Computed values

Task: estimate the HSE06 on r²SCAN geometries result for an In atom (bonded to 6 O at 2.04 to 2.47 Å) in amorphous In-Zn-O with In:Zn = 5:1 (defect-free, melt-quenched sample 6) (remark: such values missed their lab check, which had only other elements; a learned potential made the glass).
Answer: quadrupole coupling C_Q of ¹¹⁵In -233 MHz

Task: estimate the r²SCAN with half a core hole result for an O atom (of a hydroxyl; neighbours Ga at 1.88 Å (which has 4 O), Zn at 1.94 Å (4 O); H at 0.981 Å; 0.98 Å from the defect) at interstitial H (charge +1; as a hydroxyl; nearest metals Zn at 2.3 Å, Zn at 2.3 Å, Ga at 2.4 Å, Zn at 2.5 Å and Ga at 3.0 Å) in amorphous Ga-Zn oxide (Ga:Zn = 1:1) (1 eV broadening, energy scale calibrated to ZnO's measured peak) (remark: not checked against measurements; a learned potential made the glass).
Answer: peak cross-section of the O K-edge absorption (1st of 2 peaks) 1.37 Mb and peak cross-section of the O K-edge absorption (2nd of 2 peaks) 0.51 Mb

Task: estimate the PBEsol on r²SCAN geometries result for an extra nickel atom in phosphosilicate glass with a 1:8 P-to-Si ratio (in charge state 0, mean value across supercells) (remark: not checked against measurements; the glass is a bond-switching model; an electronic state is unsure).
Answer: barrier to migrate 10 Å from its lowest site 1.91 eV

Q: What does r²SCAN+rVV10 give for the reaction Si-H* + Al(acac)3 → Si-Al(acac)2* + Hacac (ligand exchange on a hydrogen-ended surface) on Si(100)-(2×1):H (one H per dimer atom) (1.18 nm² surface cell) (remark: crowded by its periodic images; so low a frequency is only rough)?
A: The lower bound on the transition state's imaginary frequency is 69 cm-1.

Task: estimate the rev-vdW-DF2 result for a single Sb adatom on uncoated InP(110) (remark: the same calculation in r2SCAN+rVV10 missed its lab check on barriers).
Answer: hopping diffusion barrier in the easiest direction 0.283 eV and hopping diffusion barrier in the second easiest direction 1.030 eV

Q: What does harmonic transition-state theory on RPBE//rev-vdW-DF2 give for the reaction Mo((CH3)3CN)2(N(CH3)2)2* → Mo((CH3)3CN)2(CH3NCH2)(N(CH3)2)* + H* on Mo(110) precovered with 14.3 Si per nm² (1.75 nm² cell)?
A: The log10 of the reaction probability per collision from the gas (300 °C) is -32.4.

Q: What does r²SCAN+rVV10 give for HfO<sub>2</sub>:(Y,W) in the polar Pca2₁ phase, on 6.25% and 3.12% of cation sites respectively (unstressed, a single quasi-random Hf<sub>29</sub>Y<sub>2</sub>WO<sub>64</sub> supercell, uniform P reversal in which polar and spacer layers trade places) (remark: not checked against measurements)?
A: The energy of the reversed state relative to the start, with the dopants left in place is 0.8 meV per formula unit and the spontaneous polarization (half the charge switched along c) is 53.4 μC/cm².

Q: What does RPBE//r²SCAN+rVV10 give for the reaction HCl(g) → Cl(surface) + 1/2 H2(g) on Cl-covered ZrN(100) at a coverage of 7.2 Cl atoms/nm², starting from the clean surface (surface unit cell of 0.84 nm²) (remark: not checked against measurements)?
A: The mean reaction energy (from zero up to this coverage) is -1.45 eV.

Task: estimate the HSE06 ΔSCF on r²SCAN+rVV10 geometries result for an O atom (bonded to O and 2 Zn of the surface) of adsorbed atomic O on hydroxylated wurtzite ZnO(0001), with 5.6 bridging OH per nm² (coverage 0.92 per nm²) (remark: not checked against measurements; the slab has an unscreened polarization field; a bond of the surface opens; less sure, as electrons probably drifted into a level that the hole pulls down).
Answer: core-level O 1s binding-energy shift (relative to O bonded to 2 H in gaseous H2O) -5.07 eV

Q: What does LDA on r²SCAN+rVV10 geometries give for a shorted capacitor of polar (Pca21) HfO2 (001) between W(110) electrodes (8 cation planes thick, bcc W strained to fit the film, abrupt single-domain model, polarization counted from cubic fluorite, with 1 O removed for each outermost cation at its top interface, polarized away from the top interface) (remark: not checked against measurements)?
A: The out-of-plane electric field in the film (negative if it opposes the polarization) is 3.5 MV/cm.

Task: estimate the r²SCAN result for the F_O defect in a-In-Ga-O (In/Ga = 2/1) (site mean) (remark: a learned potential made the glass; not checked against measurements; a lower hop is often missed; one hop doesn't show how mobile it is; the sites that gave a value needn't be typical).
Answer: lowest single-hop barrier (charge +1, F moves to another place) 1.42 eV

Q: What does r²SCAN give for an In atom (bonded to 6 O at 2.09 to 2.30 Å) in amorphous In-Ga-Zn oxide (In:Ga:Zn = 2:3:1) (defect-free, quenched sample 6) (remark: such values missed their lab check, which had only other elements; a learned potential made the glass)?
A: The quadrupole coupling C_Q of ¹¹⁵In is 119 MHz and the field-gradient asymmetry η is 0.61.

Task: estimate the r²SCAN result for an O atom (bonded to 2 Ga and 2 Zn; 3.75 Å from the defect) at interstitial H (charge +1; as a hydroxyl; nearest metals Zn at 2.4 Å, Ga at 2.5 Å, In at 2.7 Å, Zn at 2.8 Å and Zn at 2.9 Å) in amorphous In-Ga-Zn oxide (In:Ga:Zn = 1:2:1) (remark: such values missed their lab check; a learned potential made the glass).
Answer: quadrupole coupling C_Q of ¹⁷O 3.37 MHz and field-gradient asymmetry η 0.24

Task: estimate the rev-vdW-DF2 result for SiH<sub>3</sub>SiHSiH<sub>3</sub> on Si-terminated NbSi<sub>2</sub>(10-12) with 5.2 I atoms per nm² preadsorbed (1.53 nm² surface supercell) (remark: the surface itself rearranges; the layer rearranges into a higher form than its reference, and a lower one may exist).
Answer: net Bader charge on the adsorbate -0.12 e, work function change on adsorption 0.10 eV and highest harmonic wavenumber of the adsorbate 2191 cm-1

Task: estimate the HSE06 result for F<sub>O</sub>–Al<sub>Y</sub> in cubic Y<sub>2</sub>O<sub>3</sub> (space group #206) (minimum-energy configuration at every charge state) (remark: not checked against measurements).
Answer: lowest principal value of the elastic dipole (positive if it expands the crystal) (charge -1, Fermi level at the valence band top) -3.8 eV, middle principal value of the elastic dipole (positive if it expands the crystal) (charge -1, Fermi level at the valence band top) -1.1 eV and highest principal value of the elastic dipole (positive if it expands the crystal) (charge -1, Fermi level at the valence band top) 11.1 eV

Task: estimate the PBEsol on r²SCAN geometries result for W dissolved interstitially in a-SiCN:H with 39% H (q = +3, E<sub>F</sub> = E<sub>g</sub>/2 above the VBM, average of the lowest-energy sites of all cells) (remark: not checked against measurements; the glass is a bond-switching model; the glass settled further in some cells).
Answer: solution energy (against bulk W) 8.18 eV and solution energy (against a free W atom) -0.96 eV

Q: What does LAK on r²SCAN geometries give for an H atom (neighbours In at 1.84 Å (which has 4 O), In at 2.18 Å (5 O); nearest O at 2.68 and 2.69 Å) at an O vacancy with one H 2.5 Å away (charge -1; as H on metal; the missing O was bonded to 3 In; the metals nearest to the vacant site are In at 1.7 Å, In at 2.0 Å, In at 2.5 Å, In at 3.3 Å and In at 4.0 Å) in amorphous In<sub>2</sub>O<sub>3</sub> (a-In<sub>2</sub>O<sub>3</sub>) (remark: such values missed their lab check, which had only other elements; a learned potential made the glass; it may ionize in a larger cell; metals trap two of the electrons, and in HSE06 such forms are almost never as stable as charge +1)?
A: The quadrupole coupling C_Q of ²H is 0.038 MHz and the field-gradient asymmetry η is 0.49.

Task: estimate the r²SCAN+rVV10 result for the reaction La* + 3 Cl* + 3 H2O(g) → La vacancy + La(OH)3(g) + 3 HCl(g) at a top La atom (originally bonded to 8 Cl) on LaCl3(10-10) (1.96 nm² cell) (remark: this method missed its lab check on which materials etch).
Answer: overall reaction energy per atom removed 6.98 eV

Q: What does HSE06 on r²SCAN geometries give for a Ga atom (bonded to 4 O at 1.83 to 1.88 Å) (the 3rd highest in coupling of 3 such) in amorphous In-Ga oxide (In:Ga = 1:1) (defect-free, quenched sample 8) (remark: such values missed their lab check; a learned potential made the glass)?
A: The quadrupole coupling C_Q of ⁷¹Ga is -18.4 MHz.

Q: What does RPBE on r²SCAN geometries give for the point defect In<sub>Hf</sub> in HfN (space group #225) (chemical potentials bounded by the elemental phases or spontaneous vacancy formation, competing compounds not considered) (remark: not checked against measurements)?
A: The solution energy (Hf-rich, In from bulk In) is 4.71 eV and the solution energy (N-rich, In from bulk In) is 3.94 eV.

Q: What does HSE06 give for Mn on Zr's site in monoclinic ZrO2 (space group P21/c) (net spin 1 μB at charge +2 and 2 μB at charge +1) (remark: the spin is unsure; may be a broken-symmetry spin state; the host also self-traps holes; such energies were too low in their lab check)?
A: The vertical photoionization energy (hole release from charge +2) is 1.43 eV.

Task: estimate the r²SCAN with a full core hole result for an O atom (neighbours In at 2.10 Å (which has 5 O), In at 2.15 Å (5 O), In at 2.21 Å (5 O), In at 2.52 Å (6 O); 2.56 Å from the defect) at an O vacancy (charge 0; the missing O was bonded to 3 In; nearest metals In at 1.5 Å, In at 2.1 Å, In at 2.5 Å, Zn at 2.8 Å and Zn at 3.3 Å) in amorphous In-Ga-Zn oxide (In:Ga:Zn = 4:2:3) (remark: such values missed their lab check; a learned potential made the glass).
Answer: shift of the onset of the O K-edge absorption (relative to the same atom without the defect) -0.56 eV and shift of the centroid of the O K-edge absorption (relative to the same atom without the defect) 0.02 eV

Task: estimate the HSE06 on r²SCAN geometries result for a Zn atom (bonded to 4 O at 1.92 to 2.05 Å) in amorphous Ga-Zn-O with Ga:Zn = 1:2 (defect-free, melt-quenched sample 6) (remark: such values missed their lab check; a learned potential made the glass).
Answer: quadrupole coupling C_Q of ⁶⁷Zn -16.0 MHz

Q: What does r²SCAN give for V<sub>O</sub>–Ta<sub>Hf</sub> in ordered Hf<sub>0.5</sub>Zr<sub>0.5</sub>O<sub>2</sub> (space group #7) (+3 charge state, polar o-phase, Hf and Zr ordered on alternate (001) planes, O site with O–Hf = 2.13–2.25 Å (×2) and O–Zr = 2.13–2.26 Å (×2))?
A: The Bader charge of Hf (one atom 3.1 Å from the defect's centre) is 2.65 e, the Bader charge of Zr (one atom 3.1 Å from the defect's centre) is 2.63 e, the Bader charge of O (one atom 3.4 Å from the defect's centre) is -1.32 e, the Bader charge of O (one atom 3.5 Å from the defect's centre) is -1.37 e, the Bader charge of O (one atom 4.1 Å from the defect's centre) is -1.31 e and the Bader charge of O (one atom 4.2 Å from the defect's centre) is -1.31 e.